DFT results

Q: What does r2SCAN give for strontium calcium molybdenum oxide (Sr2CaMoO6) in No. 12?
A: The nearest neighbours (Mo–O) is 1.92 Å, the nearest neighbours (Ca–O) is 2.27 Å and the nearest neighbours (Sr–O) is 2.50 Å.

Task: estimate the r2SCAN+rVV10 result for CeCl6F2 in No. 2.
Answer: nearest neighbours (Cl–Cl) 2.02 Å, nearest neighbours (Ce–F) 2.24 Å and nearest neighbours (Ce–Cl) 2.58 Å